At the LAK on r²SCAN geometries level, an O atom (bonded to 1 In and 2 Ga; 3.21 Å from the defect) at interstitial H (charge -1; as H on metal; nearest metals In at 1.8 Å, In at 2.1 Å, Zn at 2.9 Å, In at 3.4 Å and In at 3.5 Å) in amorphous InGaZnO4 of low density (5.53 g/cm³) (remark: such values missed their lab check; a learned potential made the glass; usually not the lowest form at this charge) shows a ¹⁷O C_Q of 5.29 MHz.